DFT results

Formula	Case	Theory	Distance from the Zn atom to its nearest neighbour, Se (charge +2) [Å]	Distance from the Zn atom to its nearest neighbour, Ge (charge 0) [Å]
alpha-germanium selenide	interstitial Zn (Zn_i)	hybrid DFT (HSE06)	2.43	2.43